Formula & Symmetry & System & Theory & Remark & Result \\
\hline
indium zinc oxide (amorphous, 1 In per 2 Zn) & - & H atom (neighbours In at 1.84 Å (which has 5 O), Zn at 1.87 Å (4 O); nearest O at 2.45 and 2.80 Å) at an O vacancy holding one H (charge +1; as H on metal; the missing O was bonded to 3 In and 2 Zn; nearest metals Zn at 1.9 Å, In at 2.1 Å, In at 2.5 Å, In at 2.7 Å and Zn at 2.7 Å) & HSE06 on r2SCAN geometries & such values missed their lab check, which had only other elements; a learned potential made the glass & C_Q(²H) 0.047 MHz; electric-field-gradient (EFG) asymmetry η 0.48 \\
pristine (110) face of RuAl & - & ordered monolayer of the amine C12H27N (R-NH2 → RNH2*, R = dodecyl), 3.99 molecules per nm², 1 per cell & rev-vdW-DF2 & this kind of calculation missed its lab check; r2SCAN+rVV10's magnetism here may be an artefact; such tilts were far too large & tail-group tilt (from surface normal) 48 deg \\
rutile SnO$_{2}$ & P4$_{2}$/mnm, no. 136 & Cu-for-Sn substitution, charge -1, 2 unpaired electrons, no free-carrier scattering, averaged over directions & PBEsol (partly with r2SCAN force constants) + T-matrix and Boltzmann transport & the same calculation in r2SCAN missed its lab check on dopants that give free carriers; the defect's scattering is probably a little low; leaves out scattering by the defect's spin or reorientation & defect concentration giving Δκ$_{L}$/κ$_{L}$,0 = −10% at 300 K 5.8e+19 cm^-3; defect concentration giving Δκ$_{L}$/κ$_{L}$,0 = −50% at 300 K 9.2e+20 cm^-3 \\
α-Al$_{2}$O$_{3}$ & R$\bar{3}$c, no. 167 & Tc-for-Al substitution, in its lowest form at each charge & DD-r2SCAN & the supercell may bias an open shell's anisotropy; not checked against measurements & ∂E^f/∂ε$_{biax}$, (001) plane, tensile ε > 0, q = +1, E$_{F}$ = VBM -109 meV/%; formation energy change per unit tensile strain under [100] uniaxial stress, q = +1, E$_{F}$ at the valence band maximum -39 meV/% \\
diamond-cubic Ge & - & Ta substitutional, charge +1, Ta relaxed off the site, like an interstitial beside a vacancy, no free-carrier scattering & HSE06 (partly with r2SCAN force constants) + T-matrix and Boltzmann transport & the same calculation in r2SCAN missed its lab check on dopants that give free carriers; from a small supercell, whose images affect the defect strongly & κ$_{lat}$(300 K) at a defect concentration of 1×10¹⁷ cm⁻³ 66.3 W/m·K; κ$_{L}$ at 300 K with 1 × 10¹⁸ defects/cm³ 64.9 W/m·K; 300 K lattice thermal conductivity at a defect density of 1E19 cm-3 55.2 W/m·K; lattice heat conductivity for 1 × 10²⁰ defects per cubic centimetre at 300 K 30.5 W/m·K \\
CH$_{2}$C(C)CH* → CH$_{2}$CC* + CH* on the Al/Cu-terminated η2-CuAl(001) surface, indexed with b < c < a & - & - & rev-vdW-DF2 & not checked against measurements & surface reaction energy ΔE, each adsorbate in its own cell -0.13 eV \\
isolated slab with 6 metal-atom layers built from bulk P21/c HfO$_{2}$ in the ($\bar{1}$11) orientation & - & bare, doped with 2 N for O and 1 O vacancy per 44 Å² cell, dopants in the second cation layer & r2SCAN+rVV10 & not checked against measurements; includes a move of the O vacancy to the surface & mean doping-induced bond-vector change in cation layer 1 from the dopant-side face 0.82 Å; mean doping-induced bond-vector change in cation layer 2 from the dopant-side face 0.35 Å; mean doping-induced bond-vector change in cation layer 3 from the dopant-side face 0.14 Å; mean doping-induced bond-vector change in cation layer 4 from the dopant-side face 0.07 Å; mean doping-induced bond-vector change in cation layer 5 from the dopant-side face 0.04 Å; mean doping-induced bond-vector change in cation layer 6 from the dopant-side face 0.03 Å \\
gaseous Sc(OH)(OiPr)2 & - & name: hydroxodiisopropoxoscandium & ωB97M-V//ωB97X-D3(BJ) & - & O 2p AO contribution to the ionized MO (vertical ionization) 70 %; C 2p AO contribution to the ionized MO (vertical ionization) 14 %; H 1s AO contribution to the ionized MO (vertical ionization) 11 %; √⟨r²⟩ of the orbital emptied upon vertical ionization 2.0 Å \\